a-Al2O3/a-InGa3Zn2O8 interface with a nearby oxygen vacancy (1.1 angstroms inside the InGa3Zn2O8 (amorphous) from interface 1) was studied in HISS (remark: one site in one model; shallow levels aren't counted; a lower structure may be missing), where its stable charge across the gap of amorphous InGa3Zn2O8 equals 2 e.

Within DFT-r2SCAN, a-HfO2/a-InGa3Zn2O8 interface with a nearby oxygen vacancy (2.0 angstroms inside the HfO2 (amorphous) from interface 1) (remark: one site in one model; shallow levels aren't counted; includes a wider rearrangement of the stack; a lower structure may be missing) is found to have a stable charge across the gap of amorphous InGa3Zn2O8 of 2 e.